Simulation summary

Formula; Symmetry; Case; Functional; Remark; Result
BaIr2Sn2; I4/mmm; (100) surface, 8.9 Å film; DFT (PBEsol); -; "mean nearest-neighbour (NN) spacing 2.749 Å; height difference between the highest and lowest nuclei in the film 7.841 Å; shortest interatomic contact 2.591 Å"
TiMnPtAl; F-43m; Ta substitutional on Ti (Ta_Ti), 1 in 8; SevenNet-0 (machine-learned potential); -; energy of substitution 0.65 eV
V4InC2As; P-6m2; (11-20) surface plane, 6.0 Å film; DFT (PBEsol); -; work function Φ 4.13 eV
Pt6Ga8Si; R-3; -; r2SCAN meta-GGA; -; cell volume per atom 16.3 Å3/atom
HfZrCS; P-6m2; -; r2SCAN meta-GGA; -; density of electronic states g(E) within roughly 0.4 eV on either side of the Fermi level 0.211 states/eV per atom
Pd2Ni2Zn3; R-3m; -; DFT (PBEsol); -; "unit-cell parameter a 4.127 Å; c-axis lattice parameter 18.01 Å; crystal density 9.870 g/cc; mean nearest-neighbour (NN) spacing 2.486 Å; shortest interatomic contact 2.420 Å"
TaMo2CN2; P-6m2; (11-20) surface plane, 7.2 Å film; r2SCAN meta-GGA; -; "mean nearest-neighbour (NN) spacing 2.111 Å; height difference between the highest and lowest nuclei in the film 5.703 Å; shortest interatomic contact 2.032 Å"
SrRh2Ga2; I4/mmm; (100) surface plane, 4.3 Å film; DFT (PBEsol); -; work function Φ 3.87 eV
Ti5Mo3N4; Pmm2; Bi substitutional on Mo (Bi_Mo) (site 1 of 3), 1 in 6; r2SCAN meta-GGA; -; "unit-cell parameter a 4.097 Å; lattice parameter b 4.397 Å; c-axis lattice parameter 8.587 Å; mean distance between the dopant and its 3 nearest neighbours 2.499 Å; per-atom volume change ΔV/V0 5.191 %"
IrCoZn6; Pmm2; -; HISS; -; density of electronic states g(E) within roughly 0.4 eV on either side of the Fermi level 0.301 states/eV per atom
Ti3InAl2; P4/mmm; V substituting for Ti (next to 8 Al and 4 Ti), 1 in 12; optB88-vdW; -; density of electronic states g(E) within roughly 0.4 eV on either side of the Fermi level 0.845 states/eV per atom
Ca2LaN2; R-3m; neutral La-on-Ca antisite, 35-atom cell; r2SCAN+D3(BJ); -; "mean radial shift ⟨Δr⟩ of the defect's first neighbours (negative if inward) -0.123 Å; largest displacement of a host atom 0.125 Å"
NaSr2LaS4; P2/m; neutral Na-on-La antisite (Na_La), 32-atom cell; DFT (PBEsol); doubtful: the moment doesn't fit the electron count, so bands are partly filled on this k-mesh; "calculated largest gap near EF 1.719 eV; calculated E_LUMO − E_HOMO 0.000 eV"
ZrAgAl; Cmcm; (010) surface plane, 8.0 Å film; EAM (force field); -; surface energy per unit area 1.11 J m⁻²
KCuFCl2; I4/mcm; (100) surface plane, 10.5 Å film; r2SCAN meta-GGA; -; surface energy per unit area 0.26 J m⁻²
SrLa3Zn2; P4/mmm; -; DFT (PBEsol); -; lowest optical phonon frequency at Γ (imaginary shown as negative) 52.29 cm⁻¹